At the LAK level, hexagonal V5Ta (space group P-62m) shows a density of states within about 0.2 eV of the Fermi energy of 1.530 states/eV per atom. At the MS-B86bl level, orthorhombic SbB2NAs2 (space group Imm2) shows a density of states within about 0.2 eV of the Fermi energy of 0.224 states/eV per atom. At the GGA-PBEsol level, cubic Ca8Cu (space group Fm-3m) (remark: doubtful) shows a density of states within about 0.2 eV of the Fermi energy of 1.250 states/eV per atom. At the r2SCAN meta-GGA level, hexagonal CaPdP (space group P63/mmc) (under biaxial strain of -2% in the (10-10) plane) shows a density of states within about 0.2 eV of the Fermi energy of 0.594 states/eV per atom, a strain energy Es of 7.426 meV/atom and a ⟨σ∥⟩ (tension positive) of -2.936 GPa. According to GGA-PBEsol, tetragonal LaPtPO (space group P4/nmm) has a density of states within about 0.2 eV of the Fermi energy of 0.346 states/eV per atom. At the r2SCAN meta-GGA level, Ti3Sn (space group Pm-3m) (+1.12% shear strain between [110] and [001]) shows a density of states within about 0.2 eV of the Fermi energy of 1.217 states/eV per atom, a strain energy Es of 0.691 meV/atom and a shear stress τ of 1.092 GPa. At the r2SCAN meta-GGA level, A-type Ce2O3 (under biaxial strain of -1.5% in the (11-20) plane) shows a density of states within about 0.2 eV of the Fermi energy of 1.273 states/eV per atom, a spin polarization near EF of 99.93 % and a max. atomic spin moment ms of 0.926 μB. At the r2SCAN meta-GGA level, orthorhombic PtAu4Cu3 (space group Pmmm) (fixed NiAu4Cu3 cell) shows a density of states within about 0.2 eV of the Fermi energy of 0.331 states/eV per atom, a GH of 29.95 GPa, a modulus of elasticity (Hill average) of 85.90 GPa, a Poisson's ratio νH in the Hill approximation of 0.434, a polycrystalline longitudinal sound velocity of 3.899 km s⁻¹ and a polycrystalline transverse sound velocity of 1.329 km s⁻¹.